Calculated properties

We ran r2SCAN meta-GGA on Ru2Co3Ag (P4/mmm, #123) and found that its ρ_calc is 10.31 g cm⁻³, its average distance from each atom to its closest neighbor is 2.588 angstrom, its a-axis lattice constant is 2.638 angstrom, its c-axis lattice parameter is 11.26 angstrom and its mean bond length between the Co site and its 12 nearest neighbours is 2.645 angstrom. We ran r2SCAN meta-GGA on Ca3Zn3BiP2H3 (R3, #146) and found that its ρ_calc is 4.660 g cm⁻³, its average distance from each atom to its closest neighbor is 2.051 angstrom, its a-axis lattice constant is 7.136 angstrom, its c-axis lattice parameter is 14.31 angstrom and its mean bond length between the P site and its 3 nearest neighbours is 2.373 angstrom. We ran r2SCAN meta-GGA on LaLu3O6 (R3, #146) and found that its ρ_calc is 8.775 g cm⁻³, its average distance from each atom to its closest neighbor is 2.200 angstrom, its a-axis lattice constant is 5.775 angstrom, its c-axis lattice parameter is 14.94 angstrom and its mean bond length between the Lu site and its 6 nearest neighbours is 2.238 angstrom. When Pb2TiF8 (C2/m, #12) is calculated with rVV10, the ρ_calc is 5.708 g cm⁻³, the average distance from each atom to its closest neighbor is 2.079 angstrom, the a-axis lattice constant is 10.34 angstrom, the cell length b is 7.622 angstrom, the c-axis lattice parameter is 4.798 angstrom and the lattice angle β of the conventional cell is 109.0 deg.